First-principles data

Pt4Ni5(1 0 0) (I4/mmm, No. 139), slab thickness = 7.8 Å / PBEsol / surface energy σ: 2.49 J/m2
Y4HfRh5(1 1 0) (P4/mmm, No. 123), slab thickness = 9.4 Å / vdW-DF3-opt1 (remark: doubtful: it includes the strain energy of another functional's geometry) / surface energy σ: 1.54 J/m2
TaFe4Al3(1 1 0) (P4/mmm, No. 123), slab thickness = 6.2 Å / PET-OMat-S (machine-learned potential) / surface energy σ: 2.11 J/m2
Ta4CN(0 1 0) (C2/m, No. 12), slab thickness = 9.3 Å / MACE-MPA-0 (machine-learned potential) / surface energy σ: 2.73 J/m2
cubic CaF2(3 1 1), slab thickness = 6.5 Å / r2SCAN+D4 / surface energy σ: 1.09 J/m2 [measured: CaF2 (Fm-3m): surface energy 0.45 J/m² (298 K)]
NaO3(1 0 0) (Imm2, No. 44), slab thickness = 9.3 Å / HSE06 (remark: doubtful: it includes the strain energy of another functional's geometry) / surface energy σ: 0.23 J/m2
FeCo6Ga3(0 1 0) (P21/m, No. 11), slab thickness = 4.0 Å / PBEsol / surface energy σ: 1.97 J/m2
ordered LaPd2In0.5Al0.5(10-10) (P-3m1, No. 164), slab thickness = 11.7 Å / r²SCAN / surface energy σ: 1.36 J/m2
TiTaW2 (F-43m), (110) surface, 9.0 Å film / MACE-MPA-0 (machine-learned potential) / surface energy σ: 2.47 J/m2
AgCuS(1 0 0) (Pnma, No. 62), slab thickness = 11.9 Å / r²SCAN / surface energy σ: 0.68 J/m2
CsNaPo(1 0 0) (P4/nmm, No. 129), slab thickness = 13.4 Å / r²SCAN / surface energy σ: 0.28 J/m2
ZnTe(1 0 0) (P42/mnm, No. 136), slab thickness = 14.8 Å / r2SCAN+SOC (remark: doubtful: it includes the strain energy of another functional's geometry) / surface energy σ: 0.19 J/m2 [measured: ZnTe (F-43m): surface energy 0.56 J/m² ((110) face, fracture energy, fracture experiments)]